DFT results

GGA-PBEsol gives Sr2Ca4La [P3m1] an electronic DOS in a window of about ±0.4 eV centered on the Fermi energy of 1.430 states/eV per atom.